At the ωB97X-D3(BJ) level, gaseous Se2⁺ (doublet, cation of: diselenium) shows an internuclear separation R(Se–Se) of 2.065 Å.